Fe3Co3Ni2 [Immm] was studied in PBEsol+DMFT, where its calculated band gap equals 0.0 eV.
CdMgS2 [I-42d] (using the PbMgS2 cell parameters) was studied in WC, where its calculated band gap equals 1.4 eV.
GaS2 [P-1] was studied in r²SCAN, where its calculated band gap equals 1.4 eV.
Within HSE06, KRbCd2Ir2Cl12 [C2] (+2% axial strain in the [100] direction) is found to have a calculated band gap of 3.8 eV.
Within GGA-PBEsol, AlMoIrRh [Pmmm] is found to have a calculated band gap of 0.0 eV.
Within DD-RSH-CAM+SOC, Ba2Cu2HfS5 [C2/m] is found to have a calculated band gap of 1.4 eV.
Within WC, YNiIn [P-62m] (+3% biaxial strain in the (10-10) plane) is found to have a calculated band gap of 0.0 eV.
Within MN12-SX, YRu [Pm-3m] is found to have a calculated band gap of 0.0 eV.